Computed values

[LDA on r²SCAN+rVV10 geometries] a free-standing (0001) film of 6 cation layers cut from wurtzite (P63mc) AlN, 2×2 cell, with 4 × (F⁻ added on the positive face and H⁺ added on the negative face) per 33 Å² cell (remark: not checked against measurements; unsure, as the film's gap is nearly or fully closed in r2SCAN+rVV10; includes the effect of the field from its faces' net charge; the bare film is only metastable): energy of reaction of the pristine film with HF, per charge pair formed on its faces (negative if exothermic) = -3.921 eV
[DFT-HSE06] pseudomorphic Si0.5Ge0.5 on Si(001), Si atom (bonded to 3 Si at 2.35 to 2.42 Å; 3.5 Å from the defect's centre; 3.4 Å into the Si from the interface) at a Si vacancy (charge -2; 3.4 Å into the Si from the interface) in a stack (remark: one small model of the interface): ground-state intrinsic atomic orbital charge q_IAO of Si = -0.12 e
[DFT-HSE06] BN (F-43m), C on B's site next to Mg on B's site, charge -1, spin 1/2, about C1 symmetry, nucleus: B with 4 N at 1.54 to 1.57 Å, 2.31 Å from the atom with the most spin (remark: this charge is never the stable one; in a test radical the isotropic part was over 25% off the all-electron value): principal ¹¹B hyperfine coupling constant of smallest magnitude = 12.4 MHz, intermediate-magnitude principal value of A(¹¹B) = 14.5 MHz, ¹¹B principal hyperfine component A_zz (largest in magnitude) = 17.3 MHz, part of the ¹¹B hyperfine constant a_iso due to core-electron spin polarization = -0.78 MHz
[DFT-HSE06] ordered Hf0.5Zr0.5O2 (Pc), Y(Hf) center, polar orthorhombic phase, Hf and Zr in alternate (001) planes, charge +1, spin 1, about C1 symmetry, nucleus: Zr with 7 O at 2.06 to 2.24 Å, 4.21 Å from the atom with the most spin (remark: a lower, rearranged state exists; the defect's images may have set the spin's place; the isotropic part lacks core polarization): b(⁹¹Zr) (axial hf coupling, A∥ = a + 2b) = -0.30 MHz
[B3LYP-D4/C-PCM] the aqueous cleavage of the Si-H bond of SiH-H on an edge of a ten-atom cage cut from silicon and capped with H, as on a (100) face (a cluster model of silicon) by NH2O⁻, 3 further explicit waters, etchant at 1 mol/L, associative path (remark: this method missed its lab check): free energy rise between the two structures that determine the ωB97M-V barrier (25 °C) = 78.8 kJ/mol
[rev-vdW-DF2] surface reaction Rh(hfac)(CO)2* -> Rh(hfac)(CO)* + CO* over the (111) facet of Rh precovered with 23.5 B per nm², 1.57 nm² cell, hfac: hexafluoroacetylacetonate (remark: the layer has a lower arrangement that the search missed; the barrier may be too high, as the path starts above the reactants' lowest state; the surface itself rearranges; the search may have missed a lower arrangement of the layer): Rh-C bond length in the transition state (breaking bond) = 2.56 angstrom, imaginary frequency of the transition state (magnitude, rigid slab) = 148 cm-1, Q_ads^TS (Bader, net) = -2.21 e, ZPVE correction to the forward barrier height = -0.01 eV
[HSE06 on r²SCAN geometries] amorphous In-Ga-Zn oxide (In:Ga:Zn = 10:1:1), In atom (bonded to 6 O; to 5 O without the defect; 2.20 Å from the defect) at an O vacancy (charge +2; the missing O was bonded to 4 In; nearest metals In at 2.1 Å, In at 2.2 Å, In at 2.5 Å, In at 2.7 Å and In at 3.0 Å) (remark: such values missed their lab check, which had only other elements; a learned potential made the glass; includes a lasting rearrangement of the glass): QCC C_Q for In-115 = -166 MHz
[DFT-HSE06] rhombohedral BaTiO3, Mn(Ti) center, with the pure elements as reservoirs (remark: not converged with the cell's size; a hybrid suits this metal reservoir poorly; not checked against measurements): defect formation energy of the +3 charge state for E_F at the valence band edge = 3.53 eV
[HSE06 ΔSCF on r²SCAN+rVV10 geometries] Si0.5Ge0.5(100)-p(2×2) (clean, asymmetric-dimer model), C atom (bonded to 3 H and C) of intact adsorbed EtSH, coverage 0.82 per nm² (remark: not checked against measurements; one random arrangement of the alloy): C 1s XPS chemical shift from C bound to 3 H and one C in gas-phase CH3CH2SH = -0.50 eV
[DFT-r2SCAN] BP (F-43m), P on B's site at the B core of the 30° Shockley partial, Burgers vector 1/6⟨112⟩, line along ⟨110⟩, glide plane (111), core structure: glide set, with its core atoms paired along the line, one defect per 12.8 Å of line (remark: this method missed its lab check in Si; includes the potential of a charged line, which depends on the cell): segregation energy to the dislocation for charge state +2, sign chosen so that positive means attraction = 1.80 eV, segregation energy to the dislocation for charge state +1, sign chosen so that positive means attraction = 1.74 eV
[ωB97M-V/SMD//B3LYP-D4 with no outer waters] aqueous conversion of [TaO(C9H6NO)(OH)3]⁻ (distorted octahedral, singlet, ligand bound by 1 phenolic O and 1 ring N) to [Ta(C9H6NO)(OH)5]⁻ (octahedral, singlet, ligand bound by 1 phenolic O), balanced by liquid water; ligand, in any protonation state: 8-hydroxyquinolinate (remark: not checked against measurements): standard Gibbs free energy change at 25 °C = 34.1 kJ/mol
[DFT-r2SCAN] low-density amorphous InGaZnO4 (4.75 g/cm³), In atom (bonded to 6 O; to 5 O without the defect; 2.99 Å from the defect) at interstitial H (charge -1; as a hydroxyl; nearest metals Zn at 2.6 Å, Zn at 2.7 Å, In at 3.0 Å, Ga at 3.5 Å and In at 3.8 Å) (remark: such values missed their lab check, which had only other elements; a learned potential made the glass; the structure isn't a minimum in HSE06; metals trap two of the electrons, and in HSE06 such forms are almost never as stable as charge +1; includes a lasting rearrangement of the glass): QCC C_Q for In-115 = -290 MHz, quadrupolar asymmetry = 0.83
[G0W0@ωB97X-D3(BJ)//ωB97X-D3(BJ)] gaseous GeMe(OH)2, name: dihydroxo(methyl)germanium (remark: not checked against measurements): ionization energy of occupied level 13, counted from the highest, degenerate levels grouped = 22.9 eV, ionization energy of occupied level 14, counted from the highest, degenerate levels grouped = 30.5 eV, ionization energy of occupied level 15, counted from the highest, degenerate levels grouped = 31.0 eV
[harmonic transition-state theory on r²SCAN+rVV10//rev-vdW-DF2] adsorbed Cu(acac)2 → adsorbed Cu(CH3C(O)CHC(CH2)O)(acac) + adsorbed H on Al-terminated θ-CuAl2(001) pre-covered by CH3CH(CH2)CH3 at 1.6 nm⁻², 1.83 nm² cell, acac: acetylacetonate (remark: the same calculation in rev-vdW-DF2 missed its lab check on clean surfaces' barriers; the surface itself rearranges; a bond is so stretched that an adsorbate may be little more than its pieces; the layer rearranges into a lower form than its reference; an adsorbed state may be short-lived; it may split as it lands; counts from the reactant's rearranged layer; may be too fast, as any rise to the separated fragments isn't counted): log10 of the forward rate constant in s⁻¹ at 200 °C = 1.8, log10 of the forward rate constant in s⁻¹ at 300 °C = 3.6, log10 of the forward rate constant in s⁻¹ at 400 °C = 4.8
[rev-vdW-DF2] solid Al2(C9H14N2)2(Me)2 (C9H14N2 has SMILES CC(C)(C)[N-]Cc1ccc[n-]1), molecular crystal, space group P21/c, 4 formula units per primitive cell: density ρ = 1.210 g/cm^3, lattice repeat distance along the unique axis = 13.899 angstrom
[transition-state theory on RPBE with PBEsol's prefactor] lone Pd adatom at a step of Nb(110) whose edge runs along a close-packed row (remark: the same calculation in r2SCAN+rVV10 missed its lab check on barriers; the slab's magnetism may be an artefact; the prefactor is assumed, and may be tenfold off): frequency per pathway of exchange descent at the step edge at 25 °C = 0.00077 s⁻¹, frequency per pathway of exchange descent at the step edge at 100 °C = 0.91 s⁻¹, frequency per pathway of exchange descent at the step edge at 250 °C = 2900 s⁻¹, frequency per pathway of exchange descent at the step edge at 400 °C = 250000 s⁻¹
[ωB97M-V/SMD//B3LYP-D4] the third transition state in the aqueous cleavage of the Ti-O bond of Ti(OH)3-OTi(OH)3 (a cluster model of TiO2) by H3PO4, 1 further explicit water, etchant at 1 mol/L, a path on which the metal first binds the new group; at this point: Ti-O forms: Ti-O WBO (bond to leaving group) = 0.67, IAO atomic charge at the Ti centre = 1.55 e, leaving O atom charge (IAO) = -0.77 e, Wiberg bond order (WBO) of the forming titanium–oxygen bond = 0.07
[HISS] indium dangling bond with two P neighbours and one O neighbour plus an added Cl atom, near an Al2O3/InP(001) (In-terminated) interface, 0.4 Å into the InP from interface 1, the upper cation-terminated (001) face of InP against Al2O3 (remark: one site in one model; shallow levels aren't counted; a lower structure may be missing; the passivant also bonds to other atoms): charge state stable throughout the band gap of InP = 0.00 e
[r²SCAN+rVV10] α-quartz SiO2(10-10) with 7.6 vicinal silanols per nm², after adsorbing 1.5 HF per nm², 1.31 nm² cell (remark: from a provisional projection): pre-modification mean ICOHP of the back bonds to O that survive, at surface Si that becomes bonded to 1 added F = -8.96 eV, mean ICOHP of remaining silicon–oxygen back bonds after the modification at surface Si attached to 1 added F = -9.26 eV
[r²SCAN ΔSCF] zinc-blende GaP (F-43m), Mg on Ga's site next to a vacancy of P, charge 0, atom: P with 3 Ga at 2.33 to 2.34 Å and 1 Mg at 2.49 Å, 2.5 Å from the defect (remark: such values missed their lab check, which had only other elements; one k-point can split like atoms by about 0.3 eV): E_B(P 2p) − E_B(P 2p, perfect crystal) = -0.58 eV, initial-state term of ΔE_B(P 2p) (defective minus perfect crystal) = -0.64 eV, final-state relaxation contribution to the P 2p BE shift from the perfect-lattice value = 0.06 eV
[HSE06 ΔSCF on r²SCAN geometries] amorphous Ga-Zn mixed oxide with a molar Ga-to-Zn ratio of 2:1, Zn atom (with a share of the trapped electrons; neighbours O at 1.96, 2.00 and 2.05 Å; nearest metal Ga at 2.49 Å; 1.58 Å from the defect) at an O vacancy (charge 0; the missing O was bonded to 2 Ga and 1 Zn; nearest metals Ga at 1.5 Å, Ga at 1.6 Å, Zn at 1.6 Å, Zn at 3.7 Å and Ga at 3.8 Å) (remark: not checked against measurements; a learned potential made the glass): Zn 2p XPS binding energy shift vs. the mean over Zn atoms in the defect-free film = 0.34 eV
[DFT-r2SCAN] diamond cubic Si (Fd-3m), Bi(Si)-V(Si), in its lowest form at each charge (remark: the spin is unsure): lowest eigenvalue of the elastic dipole tensor in charge state 0 (positive for lattice expansion) = -2.1 eV, P_2 (q = 0), elastic dipole tensor eigenvalue with P_1 ≤ P_2 ≤ P_3 (positive for expansion) = 1.6 eV, highest principal component of the elastic dipole tensor, P_max (charge state 0, positive for expansion of the host) = 3.5 eV
[HSE06 on r²SCAN geometries] excess Co atom in non-crystalline GeS2, mean over cells' lowest sites (remark: not checked against measurements; a learned potential made the glass; the guest binds to a flaw of the glass in some cells): (0/−) acceptor level above the valence band = 1.66 eV
[r²SCAN+rVV10] Bi3SbTe6 (R-3m), Ar(i) center, an ordered alloy: shortest Ar–Te separation, defect charge 0 = 3.14 angstrom
[r²SCAN+rVV10] clean Mo(110), band of the Si-C stretch of CH3 bonded to Si (one mode per cell) at the reacting site after the step SiMe3(NMe2) → SiMe3* + NMe2*, 1.1 nm² cell (remark: not checked against measurements; the product may have lower forms): IR band intensity per simulation cell (electric field along the surface normal) = 2.3 km/mol
[r²SCAN molecular dynamics] SiC (P63mc), recoil event initiated on the carbon sublattice, 4H polytype, on one of the polytype's inequivalent sites, bonded to 4 Si, 192-atom cell at 0 K, kicked about 3° off [0001], 68° from pointing at a bonded neighbour, on a line that passes 0.2 Å from the Si atom 3.1 Å ahead, one trajectory after a recoil of 97.2 eV: PKA displacement magnitude Δr(t = 23.91 fs) = 2.61 angstrom, PKA displacement magnitude Δr(t = 35.94 fs) = 2.86 angstrom, PKA displacement magnitude Δr(t = 55.07 fs) = 2.91 angstrom, PKA displacement magnitude Δr(t = 81.55 fs) = 2.91 angstrom, PKA displacement magnitude Δr(t = 120.92 fs) = 2.40 angstrom, PKA displacement magnitude Δr(t = 180.2 fs) = 2.77 angstrom
[transition-state theory on r²SCAN+rVV10] (0001) surface of β-Si3N4 covered by 6.0 NH2 and 6.0 NH per nm², reaction N-H* + Mn(EtCp)2 → N-Mn(EtCp)* + EtCpH (first ligand exchange), 1.50 nm² cell (remark: this method missed its lab check on barriers; a higher saddle may lie on the way; a spin crossing wasn't calculated): log₁₀ of the first-order rate constant for reaction from the adsorbed state, in s⁻¹, at 100 °C = -4.2, log₁₀ of the first-order rate constant for reaction from the adsorbed state, in s⁻¹, at 200 °C = -0.4, log₁₀ of the first-order rate constant for reaction from the adsorbed state, in s⁻¹, at 300 °C = 2.1, log₁₀ of the first-order rate constant for reaction from the adsorbed state, in s⁻¹, at 400 °C = 3.8
[ωB97X-D3(BJ)] gaseous Ni(CO)2(NCMe)⁻, doublet, anion of: (acetonitrile)dicarbonylnickel: Ni Hirshfeld charge = -0.13 e, minimum Hirshfeld charge on a single CO ligand = -0.28 e, most positive Hirshfeld charge on a single CO ligand = -0.24 e, Hirshfeld charge on the acetonitrile ligand = -0.34 e, Hirshfeld atomic spin population of nickel = 0.13, lowest spin population on any one carbonyl ligand from Hirshfeld analysis = 0.28
[rev-vdW-DF2] O elimination from adsorbed CH3C(O)CHC(CH2)O to adsorbed CH3C(O)CHCCH2 on Si-terminated PtSi(011) (lattice axes b < a < c) carrying 15.8 preadsorbed Si/nm², 1.58 nm² cell (remark: this method missed its lab check on clean surfaces' barriers; the surface itself rearranges; the layer rearranges into a higher form than its reference, and a lower one may exist; the search may have missed a lower arrangement of the layer; the barrier may be too low, as DFT didn't follow the whole path): energy barrier for the surface reaction from the adsorbed initial state = 0.65 eV, reverse barrier referenced to the products adsorbed separately = 1.40 eV
[LC-ωPBE-D3(BJ)/SMD//B3LYP-D4] cleavage by aqueous HF of the P–O bond in the PSG cluster model PO(OH)2-OSi(OH)3, 3 further explicit waters, etchant at 1 mol/L, associative path (remark: this method missed its lab check): relative Gibbs energy of the pre-reactive complex (25 °C, separated reactants as zero) = -15.4 kJ/mol
[harmonic transition-state theory on r²SCAN+rVV10//rev-vdW-DF2] reaction Al(C2H5)3* → Al(C2H5)2* + C2H5* on Al/Sc-terminated Al3Sc(111) precovered with 2.5 (Cp) per nm², 2.03 nm² cell (remark: the same calculation in rev-vdW-DF2 missed its lab check on clean surfaces' barriers; any barrier to entering the layer is left out; may be too fast, as any rise to the separated fragments isn't counted): log10 of the unblocked reaction probability per gas-surface encounter at 300 °C (no blocking by the layer) = -1.0
[PBE0-D3(BJ)//ωB97X-D3(BJ)] vapor-phase ligand metathesis of HfH(CH3O)3 with SiH4 giving HfH2(CH3O)2 and SiH3OCH3 (remark: not checked against measurements): molar reaction enthalpy Δ_rH at T = 298 K = 103.0 kJ/mol